Calculated properties

## zinc-blende indium arsenide (space group F-43m), (110)-oriented surface
HSE06, as a correction to r2SCAN+rVV10 results
HSE06 ionization potential of the most stable surface: 5.17 eV
EA (HSE06): 4.57 eV
measured: ionisation energy 5.37 eV (single crystal, (110) face, 1x1 surface), electron affinity 4.9 eV (single crystal, (110) face, photoelectric threshold minus gap)

## K4Ba8SbAs3O4 (space group Pm), (121)-oriented surface
HSE06, as a correction to r2SCAN+rVV10 results
HSE06 ionization potential of the most stable surface: 1.96 eV
EA (HSE06): 0.79 eV

## FeHfTe (space group F-43m), (110)-oriented surface
HSE06, as a correction to r2SCAN+rVV10 results
HSE06 ionization potential of the most stable surface: 3.84 eV
EA (HSE06): 2.01 eV

## YSc3C3 (space group P213), (110)-oriented surface
HSE06, as a correction to r2SCAN+rVV10 results
HSE06 ionization potential of the most stable surface: 3.45 eV
EA (HSE06): 2.29 eV

## RbNa2Sc2InO6 (space group P63/mmc), (0001) surface
HSE06, as a correction to r2SCAN results
HSE06 ionization potential of the most stable surface: 1.74 eV
EA (HSE06): -2.51 eV

## Cs2H(NH2) (space group Pnna), (121)-oriented surface
HSE06, as a correction to r2SCAN results
HSE06 ionization potential of the most stable surface: 3.42 eV
EA (HSE06): -0.10 eV

## tungsten sulfoselenide (WSeS) (space group P-3m1), (0001)-oriented surface
HSE06, as a correction to r2SCAN+rVV10 results
remark: about 0.7 eV less on a face of like energy
HSE06 ionization potential of the most stable surface: 5.59 eV
EA (HSE06): 4.20 eV

## LaTa3W2MoS12 (space group P21/m), (010)-oriented surface
HSE06, as a correction to r2SCAN+rVV10 results
HSE06 ionization potential of the most stable surface: 3.06 eV
EA (HSE06): 1.72 eV

## Cr2TiO8 (space group C2/m), (001)-oriented surface
HSE06, as a correction to r2SCAN+rVV10 results
HSE06 ionization potential of the most stable surface: 9.42 eV
EA (HSE06): 6.68 eV

## K4SeS (space group P4/mmm), (101)-oriented surface
HSE06, as a correction to r2SCAN results
HSE06 ionization potential of the most stable surface: 3.82 eV
EA (HSE06): 0.74 eV

## Rb2Na4Ba6Sr3Te12 (space group P4/mmm), (001)-oriented surface
HSE06, as a correction to r2SCAN+rVV10 results
remark: from the mean of two faces 1.6 eV apart
HSE06 ionization potential of the most stable surface: 3.89 eV
EA (HSE06): 1.62 eV

## Cs2K4SeS2 (space group P-3m1), (0001)-oriented surface
HSE06, as a correction to r2SCAN results
HSE06 ionization potential of the most stable surface: 2.95 eV
EA (HSE06): -0.04 eV

## SrCa2ONF (space group Pnma), (001)-oriented surface
HSE06, as a correction to r2SCAN results
HSE06 ionization potential of the most stable surface: 3.26 eV
EA (HSE06): -0.08 eV

## Rb3LuH6 (space group P21/c), (101) surface
HSE06, as a correction to r2SCAN results
remark: about 1.0 eV more on a face of like energy
HSE06 ionization potential of the most stable surface: 4.66 eV
EA (HSE06): 0.49 eV

## HgCd4Te5 (space group R3m), (11-20)-oriented surface
HSE06, as a correction to r2SCAN+rVV10 results
HSE06 ionization potential of the most stable surface: 5.51 eV
EA (HSE06): 4.38 eV

## PbThO3 (space group P4/nmm), (001) surface
HSE06, as a correction to r2SCAN results
HSE06 ionization potential of the most stable surface: 5.13 eV
EA (HSE06): 1.94 eV